| compound | symmetry | theory | calculated electronic band gap [eV] |
|---|---|---|---|
| Mg$_{2}$SiTe$_{4}$ | I$\bar{4}$2m, tetragonal | HSE | 2.29 |
| moctezumite (O$_{8}$PbTe$_{2}$U) | - | HSE | 3.45 |
| Co$_{5}$PtTe$_{12}$ | C2/m, monoclinic | r2SCAN+rVV10 | 0.00 |
| Bi$_{2}$F$_{5}$O$_{3}$RbSe | P2$_{1}$/c, monoclinic | HSE | 4.80 |
| CCsO$_{3}$Tl | C2/m, monoclinic | HSE | 4.15 |
| CoSeO3·H2O | P21/c | HSE | 4.67 |
| C4H8Cl2O2Sn | P21/c | HSE | 6.35 |
| AsBi$_{2}$Sc$_{6}$ | P$\bar{6}$2m, hexagonal | r²SCAN | 0.00 |
| Rb6GeBr8 | R-3 | HSE | 4.53 |
| HfS$_{6}$U$_{2}$ | C2/m, monoclinic | HSE | 1.92 |
| Ag$_{2}$F$_{8}$KSn | P2/m, monoclinic | HSE | 1.38 |
| Bi$_{2}$Br$_{6}$Cl$_{3}$Cs$_{3}$ | P$\bar{3}$m1, trigonal | HSE | 3.32 |
| SeO2 | P42/mbc | GW (G0W0 from r2SCAN) | 5.82 |
| ordered Mg$_{0.75}$Zn$_{0.25}$O | R$\bar{3}$m, rhombohedral | HSE | 5.19 |
| AuLaSrTe$_{3}$ | Pnma, orthorhombic | r2SCAN+rVV10 | 1.18 |
| AlB$_{2}$LaO$_{6}$ | R$\bar{3}$, rhombohedral | HSE | 7.09 |
| Ba$_{2}$Ge$_{2}$Sr | C2/c, monoclinic | r²SCAN | 0.00 |
| AgAsKRb | Ama2, orthorhombic | HSE | 1.85 |
| Rb3V5O14 | P31m | HSE | 3.49 |
| Hf$_{2}$Se | P6$_{3}$/mmc, hexagonal | HSE | 0.00 |
| AcLa$_{3}$O$_{14}$Zr$_{4}$ | R$\bar{3}$m, rhombohedral | r²SCAN | 4.61 |
| AlCMg | R$\bar{3}$m, rhombohedral | r2SCAN+rVV10 | 0.00 |
| Ag$_{3}$Cl$_{7}$Pd | Cm, monoclinic | HSE | 1.09 |
| ordered K$_{0.8}$Na$_{0.2}$Cl | R$\bar{3}$m, rhombohedral | HSE | 6.51 |